AgP₂SbSe₆ (space group C2) was studied in r2SCAN+D3(BJ), where its mean spacing of the layers equals 6.786 Å.
Within PBE+D3(BJ), edgarbaileyite (Hg₆Si₂O₇) is found to have a mean spacing of the layers of 3.802 Å.
ordered Cd₀.₅Zn₀.₅Cl₂ (space group C2/m) was studied in PBE+D3(BJ), where its mean spacing of the layers equals 5.856 Å.
Within PBE+D3(BJ), titanium vanadium telluride (TiVTe₄) (space group P2/m) is found to have a mean spacing of the layers of 6.340 Å.
Within PBE+D3(BJ), HfTaSe2Te2 (space group Pm) is found to have a mean spacing of the layers of 6.357 Å.
Within PBE+D3(BJ), BiSb3Se2Te4 (space group Pm) is found to have a mean spacing of the layers of 9.755 Å.
Ge₂Sb₄SeTe₇ (space group Cm) was studied in r2SCAN+rVV10, where its mean spacing of the layers equals 13.91 Å.
Within PBE+D3(BJ), In₃Se₂S (space group Cm) is found to have a mean spacing of the layers of 8.235 Å.
ordered Hf₀.₅Ti₀.₅S₂ (space group P2/m) was studied in PBE+D3(BJ), where its mean spacing of the layers equals 5.637 Å.
Within r2SCAN+D3(BJ), HfSSe (space group P2₁/m) is found to have a mean spacing of the layers of 6.085 Å.
cobalt nickel bromide (CoNiBr₄) (space group C2/m) was studied in rev-vdW-DF2, where its mean spacing of the layers equals 6.081 Å.
ordered Mo₀.₅W₀.₅S₂ (space group Cm) was studied in PBE+D3(BJ), where its mean spacing of the layers equals 6.010 Å.